{"formula": "monoclinic LaN2", "sg": "C2/c", "case": "(10-1) slab", "xc": "r2SCAN meta-GGA", "surface energy σ [J/m^2]": 0.80}
{"formula": "cubic Sr3Nb4O12", "sg": "Im-3", "case": "(110) slab", "xc": "r2SCAN meta-GGA", "surface energy σ [J/m^2]": 1.43}
{"formula": "tetragonal Cd5SeS4", "sg": "I-4m2", "case": "(100) slab", "xc": "r2SCAN+rVV10", "surface energy σ [J/m^2]": 0.56}
{"formula": "rhombohedral Mg3Rh2Cd3", "sg": "R3m", "case": "(01-15) slab", "xc": "r2SCAN meta-GGA", "surface energy σ [J/m^2]": 1.01}
{"formula": "tetragonal Sc2Mo", "sg": "P4/nmm", "case": "(001) slab", "xc": "r2SCAN meta-GGA", "surface energy σ [J/m^2]": 0.96}
{"formula": "FeAlO4", "sg": "P21/c", "case": "(010) surface", "xc": "r2SCAN meta-GGA", "surface energy σ [J/m^2]": 1.20}
{"formula": "Ir2AlGe2", "sg": "P-3m1", "case": "(01-11) surface", "xc": "r2SCAN meta-GGA", "surface energy σ [J/m^2]": 1.10}
{"formula": "tetragonal Cu2MgSiSe4", "sg": "I-4", "case": "(132) slab", "xc": "r2SCAN+rVV10", "remark": "may be polar", "surface energy σ [J/m^2]": 0.67}
{"formula": "YZr2N3", "sg": "I4/mmm", "case": "(001) surface", "xc": "r2SCAN meta-GGA", "surface energy σ [J/m^2]": 1.35}
{"formula": "monoclinic barium orthotitanate (Ba2TiO4)", "sg": "P2_1/c", "case": "(010) slab", "xc": "r2SCAN+rVV10", "surface energy σ [J/m^2]": 0.83}
{"formula": "Cd3(BO3)2", "sg": "P-1", "case": "(110) surface", "xc": "r2SCAN+rVV10", "surface energy σ [J/m^2]": 0.98}
{"formula": "HfWSi", "sg": "P-62m", "case": "(20-21) surface", "xc": "r2SCAN meta-GGA", "surface energy σ [J/m^2]": 2.50}